We ran hybrid DFT (HSE06) on nitrogen on the oxygen site in glassy Si₄₀N₄₀O₂₀ (at.%) (remark: this method failed its lab check in oxides; a learned potential made the glass) and found that its standard deviation over sites of the +1/0 transition level above the valence band edge is 0.74 eV and its standard deviation over sites of the 0/-1 transition level above the valence band edge is 0.38 eV.
We ran hybrid DFT (HSE06) on lutetium at the zirconium position in glassy Zr₃₃.₃₃O₆₆.₆₇ (at.%) (remark: this method failed its lab check; a learned potential made the glass) and found that its standard deviation over sites of the 0/-1 transition level above the valence band edge is 0.28 eV.
We ran hybrid DFT (HSE06) on silver at the aluminum position in glassy Al₄₀O₆₀ (at.%) (remark: this method failed its lab check; a learned potential made the glass) and found that its standard deviation over sites of the 0/-1 transition level above the valence band edge is 0.51 eV, its standard deviation over sites of the -1/-2 transition level above the valence band edge is 0.25 eV and its standard deviation over sites of the 0/-2 transition level above the valence band edge is 0.24 eV.
We ran hybrid DFT (HSE06) on bromine at the oxygen position in glassy Ti₃₃.₃₃O₆₆.₆₇ (at.%) (remark: this method failed its lab check; a learned potential made the glass) and found that its standard deviation over sites of the +1/0 transition level above the valence band edge is 0.17 eV.
When ruthenium in an interstitial position in a-InGaZnO₄ is calculated with hybrid DFT (HSE06) (remark: this method failed its lab check; a learned potential made the glass; often metastable), the standard deviation over sites of the +2/+1 transition level above the valence band edge is 0.12 eV, the standard deviation over sites of the +1/0 transition level above the valence band edge is 0.44 eV and the standard deviation over sites of the +2/0 transition level above the valence band edge is 0.18 eV.
We ran hybrid DFT (HSE06) on an interstitial calcium atom in glassy N₅₇.₁₄Si₄₂.₈₆ (remark: this method failed its lab check in oxides; a learned potential made the glass; the carrier often lies away from the defect) and found that its standard deviation over sites of the +2/+1 transition level above the valence band edge is 0.44 eV, its standard deviation over sites of the +1/0 transition level above the valence band edge is 0.42 eV and its standard deviation over sites of the +2/0 transition level above the valence band edge is 0.41 eV.
We ran hybrid DFT (HSE06) on Ti on La's site in amorphous La2O3 (remark: this method failed its lab check; a learned potential made the glass) and found that its standard deviation over sites of the +1/0 transition level above the valence band edge is 0.30 eV and its standard deviation over sites of the 0/-1 transition level above the valence band edge is 0.30 eV.